First-principles data

When an additional tungsten atom in the amorphous HfO2 matrix (charge +1, mean over cells' lowest sites) is calculated with r²SCAN (remark: this method missed its lab check; a learned potential made the glass; an electronic state is unsure), the separation of the tungsten atom from its closest neighbor is 2.06 Å.